| compound | space group | functional | result |
|---|---|---|---|
| CaMgCl4 | P2/m | r²SCAN+rVV10 | dNN(Mg–Cl) 2.51 angstrom; dNN(Ca–Cl) 2.70 angstrom |
| Tl2U2HfTe6 | C2/m | r²SCAN+rVV10 | dNN(Hf–Te) 2.92 angstrom; dNN(U–Te) 3.13 angstrom; dNN(Tl–Te) 3.37 angstrom |
| KAl2O2(PO4) | C2/c | r²SCAN | dNN(P–O) 1.53 angstrom; dNN(Al–O) 1.78 angstrom; dNN(K–O) 2.65 angstrom |
| Sc5As3 | P6_3/mcm | r²SCAN | dNN(Sc–As) 2.68 angstrom; nearest-neighbour Sc–Sc distance 2.84 angstrom |
| CrVSe4 | P2/m | r²SCAN+rVV10 | dNN(Cr–Se) 2.48 angstrom; dNN(V–Se) 2.48 angstrom |
| YIrSn2 | Cmcm | r²SCAN | dNN(Ir–Sn) 2.75 angstrom; dNN(Y–Ir) 2.97 angstrom |
| Ti2Mo3Si3 | Ibam | r²SCAN | nearest-neighbour Mo–Mo distance 2.47 angstrom; nearest-neighbour Si–Si distance 2.47 angstrom; dNN(Mo–Si) 2.55 angstrom; dNN(Ti–Si) 2.57 angstrom |
| Cu6TaO8 | F222 | r²SCAN+U | dNN(Cu–O) 1.90 angstrom; dNN(Ta–O) 2.12 angstrom |